Computed values

Crystal	Space group	Case	Functional	Remark	Result
HgPb₂Br₄	C2/m	neutral Br on the Hg site, 35-atom cell	HSE06	-	calculated widest gap near the Fermi level 2.534 eV; calculated gap between filled and empty levels 0.000 eV
W₂B₃ (100)	Imm2	9.1 Å film	r2SCAN	-	density of states within about 0.2 eV of the Fermi level 0.283 states/eV per atom
In₅N₂PAs₂ (112̄0)	R3m	7.9 Å film	PBEsol	-	electron affinity 4.56 eV
La₃Pd₂Ag	R3̄c	neutral La on the Ag site, 24-atom cell, from the pure elements	HSE06	doubtful: it includes the strain energy of another functional's geometry	defect formation energy 1.07 eV
NbRuCu (110)	I4mm	6.8 Å film	HSE06	-	calculated band gap 0.00 eV
YIrSi	Pnma	neutral Ir-on-Y antisite, 24-atom cell, from the pure elements	PBEsol	-	defect formation energy 2.15 eV
YAuO₂	P6₃/mmc	neutral Y vacancy, 32-atom cell	PBEsol	-	net spin moment of the cell 2.998 μB; largest spin moment on one atom 0.225 μB
PtCu₂Al	C2/m	-	r2SCAN	-	energy of formation -0.45 eV/atom
YRh₂Ga₂	Cmme	Sn dopant on a Ga site (4-fold site), 1 in 12	HSE06	-	substitution energy 0.34 eV
BaSrTe₂ (110)	P4/mmm	13.6 Å film	LDA	-	calculated smallest direct gap 1.642 eV
IrWO₅	Amm2	Cl dopant on an O site (next to 2 Ir and 1 W), 1 in 20	r2SCAN	-	density of states within about 0.4 eV of the Fermi level 0.301 states/eV per atom
SrIrNiZn	-	(112̄0) slab, about 8 Å thick, with Ru for the outermost Ir	PBEsol	-	mean distance to the nearest neighbour 2.514 Å; height between the outermost atoms 6.561 Å; distance from a replaced site to the nearest atom of the rest of the film 2.328 Å
Ca₂CuO₃	Immm	As dopant on an O site (next to 1 Cu), 1 in 15	r2SCAN	-	lattice constant a 3.336 Å; lattice constant b 3.844 Å; lattice constant c 12.34 Å; mean distance from the doped site to its nearest neighbour 2.211 Å; change in volume per atom 6.368 %
Cd₂Zn₂S₃Se	Fmm2	-	HSE06	-	calculated widest gap near the Fermi level 2.258 eV; calculated gap between filled and empty levels 2.258 eV
In₂Al₄AsPSb₄	Cm	-	SevenNet-0 (machine-learned potential)	-	volume 29.2 Å³/atom
In₄ClI₃	Cmmm	Zn dopant on an In site (next to 1 Cl and 5 I), 1 in 16	HSE06	-	net spin moment of the cell 1 μB; largest spin moment on one atom 0.415 μB
AlInGa₆Te₆Se₂	Cm	-	PBEsol+D3	-	mean electron mass 0.31 m_e
pyrite-type IrO₂	-	Ti dopant on an Ir site, 1 in 16	BLYP	doubtful: it includes the strain energy of another functional's geometry	substitution energy -6.59 eV
NaIrS₂	R3̄m	neutral Na vacancy, 28-atom cell, from the pure elements	WC	doubtful: it includes the strain energy of another functional's geometry	defect formation energy 1.77 eV
Ni₅Ga₂Sb	I4/mmm	-	PBEsol	without LO-TO splitting	top optical phonon 260 cm-1
MgNbRuAl	F4̄3m	-	PET-MAD-S 1.6 (machine-learned potential)	-	energy of formation -0.30 eV/atom
IrPt3Ge4	Pm	neutral Pt vacancy (site 2 of 3), 32-atom cell, from the pure elements	PET-OMAD-S (machine-learned potential)	-	defect formation energy 1.43 eV
Sc₅Ga₃	C2/m	Ge dopant on a Ga site (site 2 of 2), 1 in 12	PBEsol	-	density of states within about 0.4 eV of the Fermi level 0.955 states/eV per atom
Ba₂Sr₇	P3̄m1	neutral Ba vacancy, 36-atom cell	HSE06	-	density of states within about 0.4 eV of the Fermi level 1.284 states/eV per atom
Au₃InSbBi (010)	P2₁/m	6.1 Å film	r2SCAN	doubtful	density of states within about 0.2 eV of the Fermi level 0.342 states/eV per atom
CuAsSe₂ (100)	Pna2₁	3.8 Å film	PBEsol	-	ionization energy 4.84 eV
TiNbAl₂	I4̄m2	Sn dopant on an Al site (site 1 of 2), 1 in 18	AM05	-	density of states within about 0.4 eV of the Fermi level 0.678 states/eV per atom
AgCu2Al5	Cm	-	LDA	-	density of states within about 0.4 eV of the Fermi level 0.284 states/eV per atom
BaAgInP2	C2/m	(001) surface, 9.1 Å film	HSE12	-	ionization energy 3.36 eV
BiInO₃ (001)	Pnma	11.2 Å film	r2SCAN+rVV10	-	surface energy 1.07 J/m2
Ti₂BrI₅	Amm2	Se dopant on an I site (site 2 of 3), 1 in 20	r2SCAN+D3(BJ)	doubtful: the cells may differ in a second way, such as a distortion that only some of them made, so their differences needn't come from the stated change	net spin moment of the cell 1 μB; largest spin moment on one atom 0.614 μB
Sr₂Pd₃ZnSi₄	C222	Cu dopant on a Pd site (4-fold site), 1 in 9	PBEsol	-	density of states within about 0.4 eV of the Fermi level 0.394 states/eV per atom